formula & space group & theory & remark & limiting barrier from CdTe by HSE06 [eV] & barrier for holes from CdTe by HSE06 at the most stable face [eV] & barrier for electrons from CdTe by HSE06 at the most stable face [eV] \\
\hline
rhombohedral OsDy$_{6}$O$_{12}$(0001) surface & R$\bar{3}$, rhombohedral & band alignment (HSE06, as a correction to r²SCAN+rVV10) & 4f levels left out & -0.24 & 0.03 & -0.24 \\